Calculated properties

Crystal; Symmetry; System; Functional; Remark; Surface energy per unit area [J/m2]
rhombohedral FePt4; R-3m, #166; (10-11) face, 4.7-Å-thick slab; GGA-PBEsol; -; 2.1
orthorhombic AuAgCu2; Pmmm, #47; (110) face, 6.6-Å-thick slab; PET-OMat-S (machine-learned potential); -; 1.0
cubic MgYPdAu; F-43m, #216; (110) face, 7.2-Å-thick slab; GGA-PBEsol; -; 1.1
Au4Al; P213; (001) surface, 13.8 Å film; MACE-MPA-0 (machine-learned potential); -; 0.8
tetragonal Ag4Si; P-421c, #114; (001) face, 8.6-Å-thick slab; SCC-DFTB (tight binding); -; 1.0
monoclinic Ag2Cr2SnS6; C2/m, #12; (010) face, 10.7-Å-thick slab; MACE-MPA-0 (machine-learned potential); -; 0.5
Au5Zn4Al; P4/mmm; (110) surface, 8.9 Å film; r²SCAN; -; 0.8
cubic YGa3; Pm-3m, #221; (111) face, 14.6-Å-thick slab; r2SCAN+rVV10; doubtful: it includes the strain energy of another functional's geometry; 1.1
SrCuO4; P-1; (001) surface, 12.2 Å film; LDA+U; doubtful: it includes the strain energy of another functional's geometry; 0.9
monoclinic PtPdIn; C2/m, #12; (010) face, 4.1-Å-thick slab; r2SCAN+SOC; doubtful: it includes the strain energy of another functional's geometry; 1.4
tetragonal VCo3Ga2; P4/mmm, #123; (101) face, 10.4-Å-thick slab; GGA-PBEsol; -; 2.5
monoclinic RbKSe5; Cm, #8; (010) face, 21.0-Å-thick slab; LDA; doubtful: it includes the strain energy of another functional's geometry; 0.4